- amorphous InGaZnO₄, O atom (bonded to 2 In and 2 Ga; 3.23 Å from the defect) at an O vacancy (charge +2; the missing O was bonded to 2 In, 1 Ga and 1 Zn; nearest metals Ga at 2.2 Å, Zn at 2.4 Å, In at 2.4 Å, In at 3.0 Å and Zn at 3.4 Å): r2SCAN (remark: not checked against measurements; a learned potential made the glass; without the cell's charged background, about 0.2 eV higher per unit of positive charge; with the core hole its sign may differ) O 1s binding energy shift in the initial-state approximation, relative to the O mean in the pristine film 0.62 eV, initial-state O 1s core-level binding energy shift relative to the same atom in the defect-free structure 0.08 eV